Computed values

formula  case  method  result
gaseous AsClBr⁺  singlet, cation of: bromochloroarsenic  ωB97X-D3(BJ)  d(As–Cl) 2.065 angstrom; d(As–Br) 2.204 angstrom; angle Br-As-Cl 103 °
gaseous AsCl  -  PBE0-D3(BJ)  As-Cl bond distance, center to ligand 2.145 angstrom; IAO charge on the central As 0.23 e; Bader charge of the central As atom 0.47 e